Simulation summary

When the (110) surface of Mg4Ir7As6 in Im-3m (ending in 2 Ir over 2 As) is calculated with DFT (r2SCAN), the electron work function is 4.8 eV.
We ran DFT (r2SCAN) on the (001) surface of Ni5Pt in C2/m (ending in 3 Ni over Ni2Pt) and found that its electron work function is 4.8 eV.
When Sr on Rb's site in Rb3Tl2I5 in C2/m (site 4i at 0.2 0 0.8, in the growth that favours it most) is calculated with r2SCAN+rVV10 with HSE06 band edges (remark: further charges may be stable), the formation energy with the Fermi level at midgap is -0.05 eV.
We ran r2SCAN with HSE06 band edges on Ni on Mg's site in Ca2Mg2GeSi in P4mm and found that its number of unpaired electrons per defect of charge 0 is 2, its number of unpaired electrons per defect of charge -1 is 1 and its number of unpaired electrons per defect of charge -2 is 0.00.
We ran DFT (r2SCAN) on the Y(Hf)–Y(Hf) pair in hafnon (hafnium orthosilicate) and found that its (0/-) charge transition level above the VBM is 0.11 eV and its (-/2-) charge transition level above the VBM is 0.37 eV.
We ran DFT (r2SCAN) on a (01-12)-oriented surface of rhombohedral EuBN2 in R-3c, #167 (Eu termination above N) and found that its average surface stress (f_xx + f_yy)/2 (positive in tension) is 1.0 N/m.
We ran r2SCAN with HSE06 band edges on a F(O) center in monoclinic La3ONS2 in C2/m, #12 (growth conditions most conducive to defect formation) and found that its formation energy with the Fermi level at midgap is -1.06 eV.
We ran DFT (r2SCAN) on the C(Si)–V(O) pair in low quartz (silicon dioxide) (remark: C_Si–v_O(0) may not be converged; C_Si–v_O(0) has rearranged away from the named sites) and found that its metastable (+/0) charge transition level above the VBM is 2.49 eV.
When a (311)-oriented surface of monoclinic BiS2 (bismuth disulfide) in C2/m, #12 (S termination above S and Bi, from the bulk band edges) is calculated with r2SCAN+rVV10, the EA is 4.2 eV.
We ran hybrid DFT (HSE06) on a H(i) center in orthorhombic Cu2SiS3 in Cmc2_1, #36 and found that its (+/-) charge transition level above the VBM is 0.91 eV and its (+/-) charge transition level below the CBM is 1.55 eV.
When Y on Ba's site in rock-salt BaSe in Fm-3m (in the growth that favours it most) is calculated with r2SCAN+rVV10 with HSE06 band edges, the formation energy with the Fermi level at midgap is -0.88 eV.
When a (001)-oriented surface of tetragonal Ba2SrB18 in P4/mmm, #123 (Ba termination above B, 4 B, B and Sr) is calculated with DFT (r2SCAN), the electron work function is 2.1 eV.
When substitutional manganese on the yttrium site in rhombohedral YOF is calculated with hybrid DFT (HSE06), the (-/2-) charge transition level above the VBM is 6.48 eV and the (-/2-) charge transition level below the CBM is 0.16 eV.
When a random substitutional alloy of Pt(Se0.243S0.757)2 in P-3m1, #164 is calculated with hybrid DFT (HSE06), the E_c(k ≈ (0.28, 0.33, 0.05)) − E_VBM is 1.12 eV and the E_c(k ≈ (0.11, 0.17, 0.45)) − E_VBM is 1.19 eV.
When a V(Mg) center in orthorhombic MgPd2PtO6 in Cmmm, #65 is calculated with hybrid DFT (HSE06), the (0/-) charge transition level above the VBM is 0.01 eV, the (0/-) charge transition level below the CBM is 0.48 eV, the (-/2-) charge transition level above the VBM is 0.04 eV and the (-/2-) charge transition level below the CBM is 0.44 eV.
When a random substitutional alloy of Ni0.875Cr0.125O in Fm-3m, #225 is calculated with r2SCAN+U, the atomic volume is 9 Å³ per atom.
When a F(O) center in rhombohedral K4Er3ScO8 in R-3m, #166 (18h position, fractional coordinates 0.16, 0.84, 0.56, optimal growth conditions for forming this defect) is calculated with r2SCAN with HSE06 band edges (remark: further charges may be stable), the formation energy with the Fermi level at midgap is -0.12 eV.
When Cu12As4S13 tennantite is calculated with DFT (r2SCAN), the total magnetic moment per atom is 0.1 μB per atom.
When the F(O)–V(N) pair in sinoite (disilicon dinitride oxide) is calculated with hybrid DFT (HSE06) (remark: F_O–v_N can rearrange into a lower defect; v_N can rearrange into a lower defect), the complex binding energy (Fermi energy at the conduction band edge, positive = bound) is -0.41 eV.
When a random substitutional alloy of Mg0.233Zn0.767SiAs2 in I-42d, #122 is calculated with DFT (r2SCAN), the atomic volume is 22 Å³ per atom.
We ran DFT (r2SCAN) on a (110)-oriented surface of xenotime yttrium orthophosphate (2 O termination above YP) and found that its shift of the outer O atoms toward the vacuum, relative to the slab midplane is 0.04 Å.
We ran r2SCAN+rVV10 with HSE06 band edges on a C(As) center in rhombohedral Ca8AsP3I4 in R-3m, #166 and found that its number of unpaired electrons per defect of charge +1 is 2, its number of unpaired electrons per defect of charge 0 is 1 and its number of unpaired electrons per defect of charge -1 is 0.00.
We ran DFT (r2SCAN) on a random alloy of Co2Fe0.25V0.75Al in Fm-3m and found that its atomic volume is 12 Å³ per atom.
When a neutral Ba vacancy in Ba2MoO5 in Pna21 (site 4a at 0.02 0.21 0.0, Ba-rich) is calculated with DFT (r2SCAN), the energy of formation is 8.1 eV.
When a La(Hg) center in tetragonal Hg3CdS4 in I-42m, #121 (4d site at (0, 0.5, 0.25), at the chemical potential limit giving the lowest defect formation energy) is calculated with r2SCAN+rVV10 with HSE06 band edges, the E_form at the VBM (q = +1) is 0.28 eV and the E_form at the VBM (q = 0) is 1.09 eV.
When a V(O) center in triclinic Na2HfSi2O7 in P-1, #2 (Wyckoff position 2i (0.32, 0.78, 0.04), at the chemical potential limit that most favours the defect) is calculated with r2SCAN with HSE06 band edges, the formation energy with the Fermi level at midgap is 0.95 eV.
We ran hybrid DFT (HSE06) on a random alloy of Sb0.5Bi1.5Se3 in Pnma and found that its calculated E_g bowing factor is 0.20 eV.
We ran DFT (r2SCAN) on an isolated Ta solute atom in tetragonal tungsten disilicide (remark: it replaces W) and found that its heat of solution ΔH_sol at the solubility limit is 0.28 eV and its volume change is 2.7 Å³ per solute atom.
We ran DFT (r2SCAN) on a random substitutional alloy of Hf0.5Cr0.5N in Fm-3m, #225 and found that its average magnitude of the local Cr spin moment (atomic spheres) is 2.39 Bohr magnetons.
When the (10-12) surface of hexagonal BaTiO3 in P63/mmc (ending in 2 O over half a plane of Ba4O4, Ti and O, from the bulk band edges) is calculated with hybrid DFT (HSE06), the ionisation energy is 6.1 eV.
When a random substitutional alloy of TeS (S content 37.3%) in P3_121, #152 is calculated with r2SCAN+rVV10, the atomic volume is 31 Å³ per atom.
When a V(O) center in rhombohedral Ca2Hf7O16 in R-3, #148 (Wyckoff position 6c at (0, 0, 0.43)) is calculated with DD-RSH-CAM, the (2+/0) charge transition level above the VBM is 5.08 eV and the (2+/0) charge transition level below the CBM is 2.02 eV.